Simulation summary

GaAlNP (Pmm2), +0.5% uniaxial strain along [100]
functional: DFT (PBE)
volume: 15.5 Å³ per atom

BAlSb2 (#115), uniaxial strain ε = +2.4% along [110]
functional: DFT (PBE)
lattice constant a: 4.062 Å
lattice constant c: 5.897 Å
density: 4.804 g/cm³
mean distance to the nearest neighbour: 2.453 Å
shortest distance from B to its first shell of neighbours: 2.390 Å
longest distance from B to its first shell of neighbours: 2.390 Å

YScSi2O7 (#12)
functional: HSE06 hybrid DFT
calculated smallest direct gap: 6.493 eV

HfSn3O8 (#10), under biaxial strain of +2.4% in the (001) plane
functional: PET-MAD-S 1.6 (machine-learned potential)
volume: 12.4 Å³ per atom